At the GGA-PBEsol level, MgO$_{3}$Si ilmenite (under uniaxial strain of +4.5% in the [0001] direction) shows an E$_{strain}$ of 16.86 meV atom⁻¹ and a longitudinal stress in uniaxial tension (+) or compression (−) of 13.66 GPa.

At the r²SCAN level, CaO$_{3}$Sn in Cmcm (under uniaxial strain of +1% in the [100] direction) shows an E$_{strain}$ of 1.287 meV atom⁻¹ and a longitudinal stress in uniaxial tension (+) or compression (−) of 3.369 GPa.

According to GGA-PBEsol, wurtzite-derived BeN$_{2}$Si ((001) in-plane biaxial strain of +0.8%) has an E$_{strain}$ of 1.896 meV atom⁻¹ and a direction-averaged in-plane stress σ$_{ip}$ (positive for tension) of 4.483 GPa.

At the PET-MAD-S 1.6 (machine-learned potential) level, ordered Sn$_{0.4}$Ge$_{0.2}$Si$_{0.4}$ in R$\bar{3}$m ((0001) in-plane biaxial strain of -0.8%) shows an E$_{strain}$ of 1.333 meV atom⁻¹ and a direction-averaged in-plane stress σ$_{ip}$ (positive for tension) of -0.994 GPa.